Calculated properties

formula, symmetry, case, functional, remark, net spin moment [μB per atom]
AlFeMnNb, F4̄3m, "(1 1 0)-oriented surface, 8.3 Å film", PBEsol, -, 0.5
Co₂Cu₅, R3̄m, "(112̄0)-oriented surface, 3.7 Å film", r2SCAN, -, 0.5
NiRh₂Sn, Fm3̄m, "(1 1 0)-oriented surface, 6.5 Å film", optPBE-vdW, -, 0.4
BaCoO₈Te₂, C2/m, "(1 0 0)-oriented surface, 8.4 Å film", PBEsol, -, 0.2
MnFe2Ni2, R-3m, "(0001) surface, 4.0 Å film", HISS, "doubtful: the cells may be in different spin or electronic states, so their differences needn't come from the stated change", 2.6
MnFe2Ni, P4mm, "(110) surface, 3.4 Å film", PBEsol+SOC, -, 2.5
NaPrO2, I41/amd, -, mBEEF, -, 0.5
AuCMn₂, R3̄m, -, HSE03, -, 1.5
F₆FeY, C2/m, "(1 0 0)-oriented surface, 5.2 Å film", LDA, -, 0.6
Fe4CoAl, -, "(110) film, about 8 Å thick", PBEsol, -, 1.8
Fe₂NiPt, I4/mmm, "(1 0 0)-oriented surface, 7.3 Å film", HSE06, -, 1.9
FeMn₂Ni₆Pd₂Pt, P1, -, PBEsol, -, 1.2
CrO₄Pd, Cmmm, -, TM, -, 0.3
SrMnPdAs2, I-4m2, "(100) surface, 4.2 Å film", LDA+SOC, -, 0.6
CrLaSe₃, Pnma, "(0 1 0)-oriented surface, 5.9 Å film", PBEsol, -, 0.6
Al₅Fe₂Ti, I4/mmm, "(1 0 0)-oriented surface, 9.8 Å film", r²SCAN+rVV10, -, 0.6